Simulation summary

Task: estimate the DD-PBE0 + transition-state theory with r2SCAN prefactors result for an O vacancy in amorphous InGaZnO4 (cooled at 3 K/ps) (168-atom sample no. 6) (remark: a learned potential made the glass; not checked against measurements).
Answer: log10 D_eff [cm²/s] (T = 100 °C, E_F = CBM, trapping at q = 0) -24.1, log10 D_eff [cm²/s] (T = 200 °C, E_F = CBM, trapping at q = 0) -19.3, log10 D_eff [cm²/s] (T = 300 °C, E_F = CBM, trapping at q = 0) -16.2 and log10 D_eff [cm²/s] (T = 400 °C, E_F = CBM, trapping at q = 0) -14.0